Calculations on Cu2Se (Pca21) (wavelength: 980, thickness: 1500, diameter: 20, bias: 2, gap: HSE06, bands: hse06, electron mobility: 400) with HSE06, with r2SCAN's spin-orbit correction (remark: with an input set by hand) yield a calculated band gap in the photodiode of 0.85 eV.
With HSE06, with r2SCAN's spin-orbit correction, we obtain for Ti2N2ICl (Pmma) (wavelength: 850, thickness: 1500, diameter: 30, bias: 3, gap: HSE06, bands: hse06) a calculated band gap in the photodiode of 0.84 eV.
With HSE06, without spin-orbit coupling, we obtain for ZnBeO2 (Pna21) (wavelength: 193, thickness: 1200, diameter: 40, bias: 3, gap: HSE06, bands: semilocal) a calculated band gap in the photodiode of 4.70 eV.
With HSE06, with r2SCAN's spin-orbit correction and a shift set by hand, we obtain for HgGeSe3 (P2221) (wavelength: 980, thickness: 1500, diameter: 20, bias: 2, gap: HSE06, bands: hse06, shift: -0.5) (remark: with an input set by hand) a calculated band gap in the photodiode of 1.01 eV.
With HSE06, with r2SCAN's spin-orbit correction, we obtain for SrGe2O5 (Pbam) (wavelength: 266, thickness: 1000, diameter: 30, bias: 2, gap: HSE06, bands: semilocal) a calculated band gap in the photodiode of 4.22 eV.
With HSE06, with r2SCAN's spin-orbit correction, we obtain for orthorhombic perovskite lanthanum indate (wavelength: 213, thickness: 1200, diameter: 40, bias: 3, gap: HSE06, bands: semilocal) a calculated band gap in the photodiode of 4.34 eV.
With HSE06, with r2SCAN's spin-orbit correction, we obtain for Sr8Bi6PaSbO24 (P-1) (wavelength: 580, thickness: 600, diameter: 10, bias: 0.5, gap: HSE06, bands: semilocal) a calculated band gap in the photodiode of 1.30 eV.
With HSE06, with r2SCAN's spin-orbit correction, we obtain for Cs2MgH2F2 (I4/mmm) (wavelength: 248, thickness: 2000, diameter: 50, bias: 3, gap: HSE06, bands: semilocal) a calculated band gap in the photodiode of 4.65 eV.
With HSE06, with r2SCAN's spin-orbit correction, we obtain for beta-lithium gallate (wavelength: 193, thickness: 1200, diameter: 40, bias: 3, gap: HSE06, bands: semilocal) a calculated band gap in the photodiode of 5.09 eV.
Calculations on RbMgAsO4 (P21/m) with HSE06, with r2SCAN's spin-orbit correction yield a calculated band gap in the photodiode of 5.54 eV.
With HSE06, with r2SCAN's spin-orbit correction, we obtain for CsZnInAs2 (C2/m) a calculated band gap in the photodiode of 0.81 eV.
Calculations on chalcopyrite MgSnP2 (wavelength: 470, thickness: 500, diameter: 20, bias: 1.2, gap: HSE06, bands: semilocal, shift: -0.47) with HSE06, with r2SCAN's spin-orbit correction and a shift set by hand (remark: with an input set by hand) yield a calculated band gap in the photodiode of 1.62 eV.